First-principles data

## SiCl3 adsorbed on Mo(321)
r2SCAN+rVV10//rev-vdW-DF2 results
remark: the same calculation in rev-vdW-DF2 missed its lab check; some starts fell apart, so it may be short-lived
E<sub>f</sub> [HCl(g)/SiH<sub>4</sub>(g)/H<sub>2</sub>(g) reference]: -3.85 eV

## glassy Si<sub>2</sub>N<sub>2</sub>O, reaction Si-O + HBr → Si-Br + H-O of one molecule with one Si-O bond, mean over 3 typical bonds
PBE0-D3(BJ) on r2SCAN+rVV10 geometries results
remark: barely checked against measurements; a learned potential made the glass; probably about 0.2 eV too low, to judge by coupled cluster on molecules; many such bonds gave no path; at some sites the attacked bond doesn't fully break
TS energy (relative to the isolated molecule and bare glass): 3.26 eV
barrier height from the molecule's lowest-energy configuration adjacent to the bond: 1.39 eV

## D022 Al<sub>3</sub>Ta, r2SCAN structure
PBEsol results
areal ballistic conductance for transport normal to the (001) plane: 0.147 ×10¹⁵ S/m²
areal ballistic conductance for transport normal to the (100) plane: 0.127 ×10¹⁵ S/m²
areal ballistic conductance for transport normal to the (110) plane: 0.123 ×10¹⁵ S/m²
areal ballistic conductance for transport normal to the (101) plane: 0.136 ×10¹⁵ S/m²
areal ballistic conductance for transport normal to the (111) plane: 0.130 ×10¹⁵ S/m²

## α-Al<sub>2</sub>O<sub>3</sub>, Ir<sub>Al</sub>, net spin 2 μB at charge -2 and 1 μB at charge -3
DD-r2SCAN + one-dimensional multiphonon theory with HSE06 coupling results
remark: one charge is never the lowest (negative U); the spin is unsure; one vibration describes it poorly; such values missed their lab check badly, and real capture can be far faster
direct MPE electron capture cross section at 300 K (initial charge -2): 1.6e-24 cm²

## amorphous InGaZnO4 of low density (5.24 g/cm³), Zn atom (neighbours O at 1.87, 1.95 and 1.96 Å; nearest metal Ga at 3.10 Å), defect-free, quenched sample 3
r2SCAN ΔSCF results
remark: not checked against measurements; a learned potential made the glass
ΔE<sub>B</sub>(Zn 2p) with respect to the pristine-film Zn average: 0.82 eV

## amorphous In-Ga-Zn-O (In:Ga:Zn = 1:2:1), Ga atom (bonded to 5 O; 3.17 Å from the defect) at interstitial H (charge +1; as a hydroxyl; nearest metals Ga at 2.4 Å, Ga at 2.4 Å, Ga at 2.7 Å, Ga at 2.8 Å and Ga at 3.2 Å)
LAK on r2SCAN geometries results
remark: such values missed their lab check; a learned potential made the glass; includes a lasting rearrangement of the glass
⁷¹Ga quadrupole coupling C_Q (eQV_zz/h): -14.7 MHz

## a-ZrO<sub>2</sub>/a-Al<sub>2</sub>O<sub>3</sub> stack, Zr atom (bonded to 6 O at 1.97 to 2.25 Å; 6.0 Å into the amorphous ZrO2 from the interface) in a stack
HSE06 ΔSCF results
remark: atoms' shifts narrowly missed their lab check; one small model of the interface
ΔE<sub>B</sub>(Zr 3d) referenced to the average line position inside the a-ZrO<sub>2</sub> layer: -0.15 eV

## amorphous gallium zinc oxide with an atomic Ga:Zn ratio of 1:1, Ga atom (with a share of the trapped electrons; neighbours O at 1.88, 1.90 and 1.98 Å; nearest metal Zn at 2.33 Å; 4.4 Å from the defect) at interstitial H (charge -1; as a hydroxyl; nearest metals Zn at 2.3 Å, Ga at 2.3 Å, Ga at 2.5 Å, Ga at 3.2 Å and Zn at 3.3 Å)
r2SCAN ΔSCF results
remark: not checked against measurements; a learned potential made the glass; it may ionize in a larger cell; metals trap two of the electrons, and in HSE06 such forms are almost never as stable as charge +1; includes a lasting rearrangement of the glass; without the cell's charged background, about 0.2 eV higher per unit of positive charge
ΔE<sub>B</sub>(Ga 2p) with respect to the pristine-film Ga average: -0.91 eV

## amorphous In-Ga-Zn-O (In:Ga:Zn = 4:2:3), In atom (neighbours O at 2.03, 2.14, 2.14 and 2.23 Å; H at 1.86 Å; nearest metal Ga at 3.12 Å; 1.86 Å from the defect) at an O vacancy holding one H (charge +1; as H on metal; the missing O was bonded to 3 In; nearest metals In at 2.0 Å, In at 2.2 Å, In at 2.2 Å, Ga at 3.0 Å and Zn at 3.1 Å)
r2SCAN results
remark: such values missed their lab check, which had only other elements; a learned potential made the glass
¹¹⁵In C_Q: 240 MHz
EFG asymmetry parameter η: 0.63

## bare monoclinic-phase ZrO<sub>2</sub> (-111) substrate, C atom (in C3H9Si; bonded to 3 H and Si; one of 3 alike) of reacted SiMe3(NHSiMe3) (split into C3H9Si (on O) and C3H10NSi (on Zr)), coverage 0.75 per nm²
HSE06 ΔSCF on r2SCAN+rVV10 geometries results
remark: not checked against measurements; other products may be lower
core-level C 1s binding-energy shift (relative to C bonded to 3 H and Si in gaseous SiMe3(NHSiMe3)): -0.24 eV

## amorphous In-Ga-Zn-O (In:Ga:Zn = 2:1:1), O atom (neighbours Ga at 1.87 Å (which has 3 O), Zn at 2.02 Å (4 O), In at 2.22 Å (5 O), In at 2.31 Å (6 O); 2.91 Å from the defect) at interstitial H (charge -1; as H on metal; nearest metals Ga at 1.5 Å, In at 2.3 Å, In at 2.9 Å, In at 3.1 Å and In at 3.3 Å)
HSE06 ΔSCF on r2SCAN geometries results
remark: not checked against measurements; a learned potential made the glass; usually not the lowest form at this charge; includes a lasting rearrangement of the glass; without the cell's charged background, about 0.2 eV higher per unit of positive charge
ΔE<sub>B</sub>(O 1s) with respect to the pristine-film O average: 0.54 eV

## alpha-Ga<sub>2</sub>O<sub>3</sub> in R-3c, #167, Hf<sub>Ga</sub>, charge +1, no free-carrier scattering, 1e20 defects/cm³
HSE06 (partly with r2SCAN force constants) + T-matrix and Boltzmann transport results
remark: the same calculation in r2SCAN missed its lab check on dopants that give free carriers; the defect's scattering is probably a little low
average phonon-defect scattering rate at 1.5 THz due to force-constant changes only: 0.37 ns⁻¹
average phonon-defect scattering rate at 2 THz due to force-constant changes only: 1.4 ns⁻¹
average phonon-defect scattering rate at 3 THz due to force-constant changes only: 11 ns⁻¹
average phonon-defect scattering rate at 4 THz due to force-constant changes only: 43 ns⁻¹
average phonon-defect scattering rate at 6 THz due to force-constant changes only: 24 ns⁻¹
average phonon-defect scattering rate at 8 THz due to force-constant changes only: 81 ns⁻¹

## (Sc, Ta)-codoped t-ZrO<sub>2</sub> (P42/nmc) with dopants on 3.12% and 3.12% of cation sites, respectively, stress-free, one quasi-random Zr30ScTaO64 cell
r2SCAN+rVV10 results
mean net Bader charge of Sc: 2.14 e
mean net Bader charge of Zr: 2.70 e
mean net Bader charge of Ta: 3.00 e
mean net Bader charge of O: -1.34 e

## (CH3)2NNH2(ads) → N(CH3)2(ads) + NH2(ads) on Ir(111)
RPBE//rev-vdW-DF2 results
energy barrier for the surface reaction from the adsorbed initial state: 0.20 eV
transition-state level on the energy profile, with the gas-phase reactant as zero: -0.27 eV

## gaseous AlHI2
PBE0-D3(BJ) results
permanent dipole moment: 0.58 D
E(HOMO): -7.81 eV
theoretical energy difference between the LUMO and the HOMO: 5.89 eV
zero point energy: 22.7 kJ mol⁻¹
S⦵(298 K): 326 J/(mol K)
harmonic wavenumber of the strongest infrared band: 612 cm-1

## Sb-substituted Cu(110) (one host atom replaced in the top layer)
RPBE on rescaled rev-vdW-DF2 geometries results
remark: the same calculation in rev-vdW-DF2 missed its lab check on pure metals
ΔE<sub>sub</sub> (Sb from SbH<sub>3</sub>(g) − 3/2 H<sub>2</sub>(g), Cu to Cu(s)): -2.09 eV
segregation energy relative to the equivalent site 3.7 Å below the surface (negative if this site is favored): -1.70 eV

## CO adsorbed on Si-terminated IrSi(011) (axes b < a < c)
r2SCAN+rVV10//rev-vdW-DF2 results
remark: the same calculation in rev-vdW-DF2 missed its lab check on binding energies
adsorption free energy in the harmonic approximation at 200 °C and 10 Pa: -0.42 eV
adsorption free energy in the harmonic approximation at 300 °C and 10 Pa: -0.18 eV
adsorption free energy in the harmonic approximation at 400 °C and 10 Pa: 0.05 eV

## monoclinic ordered Hf<sub>0.5</sub>Zr<sub>0.5</sub>O<sub>2</sub> in Pc, #7, O<sub>i</sub>-Si<sub>Hf</sub> complex, polar orthorhombic phase, Hf and Zr in alternate (001) planes, charge +2, on the O site with 2 Hf at 2.13 to 2.25 Å and 2 Zr at 2.13 to 2.26 Å, atom: Si with 4 O at 1.63 to 1.74 Å, part of the defect
HSE06 ΔSCF on r2SCAN geometries results
remark: such values missed their lab check; the frozen core may make Si's shifts 10 to 20% too large
Si 2p core-level binding energy shift relative to substitutional Si on the Hf site in charge state 0: 0.36 eV

## the gas-phase dissociation AlCl(OH)2⁺ → Al(OH)2⁺ + Cl
ωB97M-V//ωB97X-D3(BJ) results
remark: not checked against measurements; a structure keeps a stray imaginary mode
energy change on dissociation at 0 K: 1.23 eV

## gaseous BH2(OiPr), name: isopropoxyborane
binary-encounter-Bethe (BEB) theory on Hartree-Fock orbitals with an ωB97M-V threshold results
remark: not checked against measurements
k<sub>iz</sub> (Maxwellian, T<sub>e</sub> = 2 eV): 1.2e-16 m³/s
k<sub>iz</sub> (Maxwellian, T<sub>e</sub> = 3 eV): 1.3e-15 m³/s
k<sub>iz</sub> (Maxwellian, T<sub>e</sub> = 5 eV): 1.1e-14 m³/s
k<sub>iz</sub> (Maxwellian, T<sub>e</sub> = 10 eV): 6.8e-14 m³/s

## amorphous In-Ga-Zn oxide (In:Ga:Zn = 5:1:6), O atom (bonded to 2 In and 1 Ga; 3.07 Å from the defect) at an O vacancy holding one H (charge -1; as H on metal; the missing O was bonded to 4 In; nearest metals In at 1.7 Å, In at 2.2 Å, In at 2.3 Å, In at 2.6 Å and In at 3.7 Å)
r2SCAN results
remark: not checked against measurements; a learned potential made the glass; it may ionize in a larger cell; metals trap two of the electrons, and in HSE06 such forms are almost never as stable as charge +1; without the cell's charged background, about 0.2 eV higher per unit of positive charge; with the core hole its sign may differ
ΔE<sub>B</sub>(O 1s, initial state) with respect to the pristine-film O average: 0.15 eV
O 1s binding energy shift without final-state effects, relative to the same atom in the absence of the defect: -0.05 eV

## 3-atom Au cluster on TiN(111) capped by 1 ML NH occupying the N sites of the following layer, unreacted with the surface
RPBE results
remark: the same calculation in r2SCAN+rVV10 missed its lab check; an idealized termination
energy of the heaped or upright form less the flat-lying form: 1.07 eV

## an adlayer of atomic N on Ru(10-11), 0.93 nm² cell
rev-vdW-DF2 results
remark: the surface itself rearranges
work function at a coverage of 15.1 per nm²: 6.27 eV
mean atoms-in-molecules (Bader) net charge per adsorbate at 15.1 per square nanometre: -0.79 e
work function at a coverage of 16.2 per nm²: 6.34 eV
mean atoms-in-molecules (Bader) net charge per adsorbate at 16.2 per square nanometre: -0.79 e

## gas-phase reaction Hf(NEtMe)(OMe)3 → Hf(NHMe)(OMe)3 + C2H4
CCSD(T)//PBE0-D3(BJ) results
remark: not checked against measurements
one-step activation enthalpy at 298 K: 278.4 kJ mol⁻¹